DFT results

Q: What does DFT (LDA) give for C9H8BrNTe in P-1, no. 2?
A: The electron effective mass is 1.58 mₑ.

Q: What does DFT-PBEsol give for B2 P1 Sb1 in P3m1, no. 156?
A: The C44 is 88.51 GPa, the ν_VRH is 0.180, the H_V (empirical estimate) is 15.85 GPa, the polycrystalline longitudinal sound velocity is 7.362 km/s, the polycrystalline transverse sound velocity is 4.598 km/s and the Θ_D (elastic) is 617.3 K.

Q: What does HSE06+D3 give for O1-nickel(IV) oxide (-1.6% uniaxial strain along [1-100]) (remark: doubtful: two programs disagree under rVV10)?
A: The calculated direct band gap is 2.878 eV.

Q: What does DFT-r2SCAN give for Al1 Fe1 Mn1 V1 in F-43m, no. 216 (remark: doubtful)?
A: The volume per atom is 13.4 Å3/atom.